DFT results

crystal & symmetry & case & measured & method & remark & formation energy [eV per atom] \\
\hline
Mg3TaTi2Os6 & Cmmm & - & - & r2SCAN & - & -0.18 \\
Ca2GeO4 & Fddd & - & - & PBEsol & - & -2.63 \\
LiF$_{2}$H & R$\bar{3}$m & - & formation enthalpy -945.3 kJ/mol (298 K) & PBEsol+D3(BJ) & - & -2.37 \\
ordered Zr$_{0.2}$Ti$_{0.8}$Fe & P4/mmm & - & - & HSE06 & doubtful: it includes the strain energy of another functional's geometry & 0.06 \\
TaNb$_{2}$Si$_{2}$ & P4/mbm & - & - & PET-OMAD-S (machine-learned potential) & - & -0.72 \\
SrCa2Zn2 & P4/mbm & - & - & r2SCAN & - & -0.16 \\
TiAu4 & I4/m & - & - & PBEsol & - & -0.33 \\
Nb$_{4}$Ir$_{5}$Zn & P4/mmm & - & - & r²SCAN+SOC & doubtful: it includes the strain energy of another functional's geometry & -0.53 \\
NaLiTiF$_{6}$ & P312 & - & - & PBEsol & - & -3.22 \\
Sr$_{4}$RhAg & C2/c & - & - & HSE06 & doubtful: it includes the strain energy of another functional's geometry & -0.23 \\
Ti$_{3}$Br$_{2}$Cl$_{4}$ & P1 & - & - & LDA & doubtful: it includes the strain energy of another functional's geometry & -1.82 \\
Zr$_{3}$Nb$_{2}$TaGe$_{4}$ & P2/m & - & - & r2SCAN & - & -0.71 \\
La4PSe3 & I4/mmm & - & - & r2SCAN & - & -2.19 \\
Ta$_{2}$W$_{3}$Mo$_{2}$ & C2/m & - & - & r²SCAN-L & doubtful: it includes the strain energy of another functional's geometry & -0.10 \\
MoPt2Ag & P4/mmm & - & - & r2SCAN & - & -0.24 \\
Au$_{4}$InSi & P$\bar{1}$ & - & - & MACE-MPA-0 (machine-learned potential) & - & -0.06 \\
CuZn$_{2}$Al & Pmmn & - & - & r2SCAN & - & -0.06 \\
SnS (stannous sulfide) & Cmc2$_{1}$ & sheet, 1-layer-thick film & - & PET-OMat-S (machine-learned potential) & doubtful: it includes the strain energy of another functional's geometry & -0.42 \\
ordered Ta$_{0.75}$Nb$_{0.25}$Ru & P4/mmm & - & - & PBEsol & - & -0.27 \\
Cu$_{4}$CrFeSi$_{2}$Se$_{8}$ & Amm2 & - & - & SOGGA11 & doubtful: it includes the strain energy of another functional's geometry & -0.19 \\
Cs$_{2}$HgF$_{6}$ & Fm$\bar{3}$m & - & - & r2SCAN & - & -1.95 \\
Ag$_{3}$Zn$_{2}$F$_{8}$ & C2/m & - & - & PET-MAD-S 1.6 (machine-learned potential) & - & -1.78 \\
SrGa$_{4}$O$_{7}$ & C2/c & - & - & revTPSS & doubtful: it includes the strain energy of another functional's geometry & -2.08 \\
ordered GaAlTe$_{0.5}$Se$_{2.5}$ & P1 & - & - & PBEsol & - & -0.61 \\
ScNiAl4 & P21/m & - & - & PBEsol & doubtful: it relaxed to a cell whose proportions differ from the given one's by over 8% & -0.52 \\
Zr2Sn2FeCo & P4212 & - & - & PBEsol & - & -0.43 \\
ordered Cd$_{0.25}$Mg$_{0.625}$Zn$_{0.125}$Te & Amm2 & - & - & PBEsol & - & -0.65 \\
RbSn$_{2}$Br$_{5}$ & I4/mcm & - & - & PBEsol & - & -1.19 \\
Cs$_{4}$CuNi$_{3}$As$_{4}$ & P1 & - & - & PET-OMat-S (machine-learned potential) & - & -0.33 \\
Ag$_{3}$Cu$_{2}$ & P4mm & - & - & r2SCAN & - & 0.06 \\
ordered Sn$_{0.5}$Ge$_{0.25}$Si$_{0.25}$ & I2$_{1}$2$_{1}$2$_{1}$ & - & - & LDA & doubtful: it includes the strain energy of another functional's geometry & 0.09 \\
ordered Sr$_{2}$Si$_{0.5}$Ge$_{0.5}$O$_{4}$ & Pc & - & - & AM05 & doubtful: it includes the strain energy of another functional's geometry & -2.90 \\